{"formula": "triclinic C₆H₂₀CoN₂O₁₂", "sg": "P1̄", "xc": "r2SCAN+U+rVV10", "elastic constant (C44) [GPa]": 12.7, "elastic constant (C55) [GPa]": 6.0, "elastic constant (C66) [GPa]": 6.6, "elastic constant (C14) [GPa]": 0.8, "elastic constant (C15) [GPa]": -1.5, "elastic constant (C16) [GPa]": 0.0}
{"formula": "orthorhombic Y₃MnS₆", "sg": "Cmc2₁", "xc": "r2SCAN", "elastic constant (C11) [GPa]": 129, "elastic constant (C12) [GPa]": 39.4, "elastic constant (C13) [GPa]": 45.5, "elastic constant (C22) [GPa]": 109, "elastic constant (C23) [GPa]": 36.4, "elastic constant (C33) [GPa]": 132}
{"formula": "rhombohedral Gd₂CCl", "sg": "R3̄m", "xc": "r2SCAN", "elastic constant (C11) [GPa]": 154, "elastic constant (C12) [GPa]": 36.1, "elastic constant (C13) [GPa]": 41.1, "elastic constant (C33) [GPa]": 114, "elastic constant (C44) [GPa]": 44.1, "elastic constant (C14) [GPa]": 13.2}
{"formula": "trigonal BiScSbO₆", "sg": "P3̄1c", "xc": "r2SCAN", "elastic constant (C11) [GPa]": 269, "elastic constant (C12) [GPa]": 114, "elastic constant (C13) [GPa]": 105, "elastic constant (C33) [GPa]": 177, "elastic constant (C44) [GPa]": 91.0, "elastic constant (C15) [GPa]": 9.1}